Computed values

Calculations on GeAs (R3m) with r2SCAN+rVV10 yield a vibrational Helmholtz free energy at 50 K of 32 meV/atom, a vibrational Helmholtz free energy at 100 K of 28 meV/atom, a vibrational Helmholtz free energy at 200 K of 8 meV/atom, a vibrational Helmholtz free energy at 298 K of -22 meV/atom, a vibrational Helmholtz free energy at 600 K of -158 meV/atom and a vibrational Helmholtz free energy at 1000 K of -396 meV/atom.
Calculations on Bi2SnTe4 (R-3m, rhombohedral) with r2SCAN+rVV10 yield a vibrational Helmholtz free energy at 50 K of 13 meV/atom, a vibrational Helmholtz free energy at 100 K of 4 meV/atom, a vibrational Helmholtz free energy at 200 K of -31 meV/atom, a vibrational Helmholtz free energy at 298 K of -77 meV/atom, a vibrational Helmholtz free energy at 600 K of -265 meV/atom and a vibrational Helmholtz free energy at 1000 K of -574 meV/atom.
With r2SCAN, we obtain for Ca4SiN4 (P21/c) a vibrational Helmholtz free energy at 50 K of 67 meV/atom, a vibrational Helmholtz free energy at 100 K of 65 meV/atom, a vibrational Helmholtz free energy at 200 K of 57 meV/atom, a vibrational Helmholtz free energy at 298 K of 42 meV/atom, a vibrational Helmholtz free energy at 600 K of -42 meV/atom and a vibrational Helmholtz free energy at 1000 K of -209 meV/atom.
With r2SCAN, we obtain for CuSO4·H2O (P-1) a vibrational Helmholtz free energy at 50 K of 140 meV/atom, a vibrational Helmholtz free energy at 100 K of 139 meV/atom, a vibrational Helmholtz free energy at 200 K of 131 meV/atom, a vibrational Helmholtz free energy at 298 K of 119 meV/atom, a vibrational Helmholtz free energy at 600 K of 52 meV/atom and a vibrational Helmholtz free energy at 1000 K of -83 meV/atom.
Calculations on infinite-layer SrFeO2 (P4/mmm) with r2SCAN+U yield a vibrational Helmholtz free energy at 50 K of 49 meV/atom, a vibrational Helmholtz free energy at 100 K of 47 meV/atom, a vibrational Helmholtz free energy at 200 K of 36 meV/atom, a vibrational Helmholtz free energy at 298 K of 15 meV/atom, a vibrational Helmholtz free energy at 600 K of -89 meV/atom and a vibrational Helmholtz free energy at 1000 K of -283 meV/atom.
With r2SCAN+U, we obtain for Tb2Co(SO4)2(TeO3)2 (P-1, triclinic) a vibrational Helmholtz free energy at 50 K of 79 meV/atom, a vibrational Helmholtz free energy at 100 K of 77 meV/atom, a vibrational Helmholtz free energy at 200 K of 66 meV/atom, a vibrational Helmholtz free energy at 298 K of 49 meV/atom, a vibrational Helmholtz free energy at 600 K of -38 meV/atom and a vibrational Helmholtz free energy at 1000 K of -206 meV/atom.
Calculations on YWN3 (R3c, rhombohedral) with r2SCAN yield a vibrational Helmholtz free energy at 50 K of 70 meV/atom, a vibrational Helmholtz free energy at 100 K of 68 meV/atom, a vibrational Helmholtz free energy at 200 K of 58 meV/atom, a vibrational Helmholtz free energy at 298 K of 41 meV/atom, a vibrational Helmholtz free energy at 600 K of -47 meV/atom and a vibrational Helmholtz free energy at 1000 K of -218 meV/atom.
Calculations on BiSbS3 (Pnma, orthorhombic) with r2SCAN+rVV10 yield a vibrational Helmholtz free energy at 50 K of 28 meV/atom, a vibrational Helmholtz free energy at 100 K of 22 meV/atom, a vibrational Helmholtz free energy at 200 K of 0.0 meV/atom, a vibrational Helmholtz free energy at 298 K of -34 meV/atom, a vibrational Helmholtz free energy at 600 K of -181 meV/atom and a vibrational Helmholtz free energy at 1000 K of -435 meV/atom.
Calculations on ZnCoGeO4 (P4122, tetragonal) with r2SCAN+U yield a vibrational Helmholtz free energy at 50 K of 70 meV/atom, a vibrational Helmholtz free energy at 100 K of 68 meV/atom, a vibrational Helmholtz free energy at 200 K of 61 meV/atom, a vibrational Helmholtz free energy at 298 K of 47 meV/atom, a vibrational Helmholtz free energy at 600 K of -33 meV/atom and a vibrational Helmholtz free energy at 1000 K of -194 meV/atom.
With r2SCAN, we obtain for C49 HfSi2 a vibrational Helmholtz free energy at 50 K of 46 meV/atom, a vibrational Helmholtz free energy at 100 K of 44 meV/atom, a vibrational Helmholtz free energy at 200 K of 32 meV/atom, a vibrational Helmholtz free energy at 298 K of 10 meV/atom, a vibrational Helmholtz free energy at 600 K of -95 meV/atom and a vibrational Helmholtz free energy at 1000 K of -294 meV/atom.
With r2SCAN, we obtain for Ti3Si (P42/n, tetragonal) a vibrational Helmholtz free energy at 50 K of 44 meV/atom, a vibrational Helmholtz free energy at 100 K of 42 meV/atom, a vibrational Helmholtz free energy at 200 K of 30 meV/atom, a vibrational Helmholtz free energy at 298 K of 8 meV/atom, a vibrational Helmholtz free energy at 600 K of -98 meV/atom and a vibrational Helmholtz free energy at 1000 K of -299 meV/atom.
With r2SCAN, we obtain for ordered ZnSn0.5Ge0.5P2 (I-4, tetragonal) a vibrational Helmholtz free energy at 50 K of 43 meV/atom, a vibrational Helmholtz free energy at 100 K of 40 meV/atom, a vibrational Helmholtz free energy at 200 K of 25 meV/atom, a vibrational Helmholtz free energy at 298 K of 1 meV/atom, a vibrational Helmholtz free energy at 600 K of -114 meV/atom and a vibrational Helmholtz free energy at 1000 K of -324 meV/atom.